{"compound": "amorphous SiO2 bearing 4.1 OH groups per square nanometer", "system": "Br atom (bonded to Hf; accepting an H bond from O; one of 4 alike) of intact adsorbed HfBr4, areal coverage of 0.69 per square nanometer", "method": "PBEsol ΔSCF on r2SCAN+rVV10 geometries", "remark": "its lab check passed, but had no case like this; one small patch, and a learned potential made the glass; the surface is metastable, as it has a lower form", "bromine 3d5/2 ionisation energy referred to the adsorbate-free surface's vacuum level after calibration against a single measured line [eV]": 74.45}
{"compound": "amorphous HfO2 bearing 6.7 OH groups per square nanometer", "system": "Br atom (bonded to Hf; accepting an H bond from O; one of 3 alike) of intact adsorbed HfBr4, areal coverage of 0.84 per square nanometer", "method": "HSE06 ΔSCF on r2SCAN+rVV10 geometries", "remark": "its lab check passed, but had no case like this; one small patch, and a learned potential made the glass", "bromine 3d5/2 ionisation energy referred to the adsorbate-free surface's vacuum level after calibration against a single measured line [eV]": 73.26}
{"compound": "bare Si(100) p(2×2) surface with tilted dimers", "system": "Br atom (bonded to Si of the surface) of reacted TiBr4 (split into Br3Ti (on Si) and Br (on Si)), areal coverage of 0.85 per square nanometer", "method": "r2SCAN ΔSCF on r2SCAN+rVV10 geometries", "remark": "its lab check passed, but had no case like this; other products may be lower", "bromine 3d5/2 ionisation energy referred to the adsorbate-free surface's vacuum level after calibration against a single measured line [eV]": 73.97}
{"compound": "β-Si3N4(0001) (6.0 NH2/nm², 6.0 NH/nm²)", "system": "Br atom (bonded to Hf; accepting 2 H bonds from N; one of 4 alike) of intact adsorbed HfBr4, areal coverage of 0.67 per square nanometer", "method": "r2SCAN ΔSCF on r2SCAN+rVV10 geometries", "remark": "its lab check passed, but had no case like this", "bromine 3d5/2 ionisation energy referred to the adsorbate-free surface's vacuum level after calibration against a single measured line [eV]": 73.08}
{"compound": "Ru(0001)-(2×2) with 0.25 ML of O in hcp sites", "system": "Br atom (bonded to Hf) of intact adsorbed HfBr4, areal coverage of 0.99 per square nanometer", "method": "RPBE ΔSCF on r2SCAN+rVV10 geometries", "remark": "its lab check passed, but had no case like this; partly dissociated, with a bond stretched by over 18%; a bond of the surface opens", "Br 3d5/2 binding energy (referenced to the Fermi level, calibrated to one measured line) [eV]": 68.86}
{"compound": "clean (010)-oriented NiSi surface (Pnma convention, b shorter than a and c)", "system": "Br atom (bonded to H, and to Ni of the surface) of intact adsorbed HBr, areal coverage of 0.89 per square nanometer", "method": "r2SCAN ΔSCF on r2SCAN+rVV10 geometries", "remark": "its lab check passed, but had no case like this; the thin slab distorts; the surface is metastable, as it has a lower form; at best metastable, as a reacted form is lower", "Br 3d5/2 binding energy (referenced to the Fermi level, calibrated to one measured line) [eV]": 70.75}
{"compound": "(2×1)-reconstructed Si0.5Ge0.5(100) with each dimer atom capped by a single H", "system": "Br atom (bonded to Si of the surface) of reacted Br2 (split into Br (on Ge) and Br (on Si)), areal coverage of 0.82 per square nanometer", "method": "HSE06 ΔSCF on r2SCAN+rVV10 geometries", "remark": "its lab check passed, but had no case like this; one random arrangement of the alloy; other products may be lower", "bromine 3d5/2 ionisation energy referred to the adsorbate-free surface's vacuum level after calibration against a single measured line [eV]": 74.00}